DFT results

Formula	Symmetry	Theory	Result
hexagonal TlNd2	P63/mmc	DFT-r2SCAN	net moment without 4f moments 1.04 μB per formula unit; magnetisation without 4f moments 0.13 T; spin polarisation at Fermi level percent without 4f moments 62
PrFeO3	Pnma	r2SCAN+U	net moment without 4f moments 0.00 μB per formula unit